Simulation summary

At the HSE level, As on Hf's site in monoclinic HfO2 in P21/c (net spin 1 μB at charge -4 and 0 μB at charge -5) (remark: it has rearranged away from the named sites; one charge is never the lowest (negative U); such values missed their lab check) shows a relaxation energy in charge state -4, from the equilibrium geometry of charge state -5 of 0.87 eV, a mean number of phonons emitted (Huang–Rhys factor) on relaxing in charge state -4 from the charge -5 geometry of 31, an effective phonon energy at charge -4, -4/-5 configuration coordinate of 21 meV, a relaxation energy in charge state -5, from the equilibrium geometry of charge state -4 of 0.86 eV, a mean number of phonons emitted (Huang–Rhys factor) on relaxing in charge state -5 from the charge -4 geometry of 30 and an effective phonon energy at charge -5, -4/-5 configuration coordinate of 21 meV.
According to HISS, a silicon self-interstitial (Si_i) in low quartz (silicon dioxide) (total spin moment of 0 μB in the +4 charge state and 1 μB in the +3 charge state, with a metastable structure in the +3 charge state) (remark: one charge is never the lowest (negative U); an unsure charge correction; from an extrapolated curve; such values missed their lab check) has a relaxation energy in charge state +3, from the equilibrium geometry of charge state +4 of 3.72 eV.